| compound | space group | functional | formation energy from the elements [eV per atom] |
|---|---|---|---|
| Ag2IrF6 | C2/m | r2SCAN | -1.49 |